DFT results

DFT (LDA) predicts that CCrNTi (space group No. 8) (-1.5% isotropic strain within the (001) plane) has a net moment of 0.00 μB/atom.
DFT-PBEsol predicts that As8Ga3V3 (space group No. 174) has a net moment of 0.06 μB/atom.
DFT-PBE gives K3NiSi4 (space group No. 59) a net moment of 0.00 μB/atom.
DFT-PBEsol predicts that Sr2HfMnO6 (space group I4/m) has a net moment of 0.30 μB/atom.
DFT (LDA) gives Mn4Ni3Pd (space group No. 229) (12 GPa) a net moment of 0.00 μB/atom.
DFT-HSE06 gives MnSe (space group No. 119) (-2% isotropic strain within the (110) plane) a net moment of 0.00 μB/atom.
DFT-PBEsol predicts that FeNNi (space group No. 123) (+0.5% isotropic strain within the (001) plane) has a net moment of 0.76 μB/atom.
DFT-r2SCAN predicts that AgMn6O13Ti2 (space group No. 148) has a net moment of 1.14 μB/atom.